Calculated properties

compound & space group & system & theory & remark & result & lab value \\
\hline
ordered LiTa$_{0.5}$Nb$_{0.5}$O$_{3}$ & R3, #146 & under uniaxial strain of +0.8% in the [11$\bar{2}$0] direction & DFT (PBEsol) & - & calculated minimum direct band gap 3.487 eV & - \\
zinc-blende ZnS & F$\bar{4}$3m, #216 & - & DFT (PBEsol) & - & total-energy difference E − E_R3m -1.13 meV/atom & - \\
YSc$_{2}$GaN$_{4}$ & Cm, #8 & at 4 GPa & DFT (PBEsol) & - & direction-averaged hole mass m$_{h}$ (harmonic mean) 0.498 m₀ & - \\
cubic sodium tantalate & - & biaxial ε$_{∥}$ = +3%, (001) plane & DFT-LDA & - & calculated density 6.577 g/cm^3; nearest-neighbor distance averaged over all atoms 2.148 Å; distance from sodium to the closest atom in its first coordination shell 2.806 Å; longest Na–neighbour distance in the first coordination sphere 2.859 Å; (001) out-of-plane strain -0.833 % & unstrained NaTaO3 (Pnma): density 7.127 g/cm³ (single crystal) \\
NaLiCu2Se2 & P4mm & - & MACE-MPA-0 (machine-learned potential) & without LO-TO splitting & top zone-centre optical mode 211 1/cm & - \\
ordered Al$_{0.5}$In$_{0.5}$ & Fd$\bar{3}$m, #227 & - & DFT (PBE) & - & near-Fermi-level density of states (DOS, window half-width ≈ 0.4 eV) 0.454 states/eV per atom & - \\
diamond-cubic germanium & Fd$\bar{3}$m, #227 & - & HSE06 hybrid DFT & - & calculated minimum direct band gap 0.370 eV & - \\
AuCuSn$_{2}$ & P$\bar{3}$m1, #164 & under uniaxial strain of -1.2% in the [0001] direction & DFT (PBEsol) & - & calculated bandgap energy 0.00 eV & - \\